{"compound": "gaseous SiCl3(OH)", "system": "name: trichloro(hydroxy)silane", "method": "binary-encounter-Bethe (BEB) theory on G0W0 levels//ωB97X-D3(BJ)", "remark": "not checked against measurements", "total electron ionization cross section at 15 eV [Å²]": 1.31, "total electron ionization cross section at 20 eV [Å²]": 4.60, "total electron ionization cross section at 30 eV [Å²]": 9.29, "total electron ionization cross section at 50 eV [Å²]": 13.2, "total electron ionization cross section at 70 eV [Å²]": 14.1, "total electron ionization cross section at 100 eV [Å²]": 13.7}